With LDA, we obtain for a neutral Cu-on-Au antisite in LaAuCu4 (space group F-43m) (24-atom cell) a N(E) within ~0.4 eV of E_F of 0.466 states/eV per atom.
Calculations on Hf substituting for Ta in 2H-TaS2 (space group P63/mmc) (1 in 8) with LDA (remark: doubtful: the cells may differ in a second way, such as a distortion that only some of them made, so their differences needn't come from the stated change) yield a N(E) within ~0.4 eV of E_F of 0.600 states/eV per atom.
Calculations on LaAg8Zn4 intermetallic (space group No. 139) with EV93 yield a N(E) within ~0.4 eV of E_F of 0.410 states/eV per atom.
With LDA, we obtain for CoAg2Al2 (space group R3m) a N(E) within ~0.4 eV of E_F of 0.677 states/eV per atom, a spin polarisation in the vicinity of the Fermi level of -36.12 % and a largest single-site spin moment (m_max) of 1.028 μB.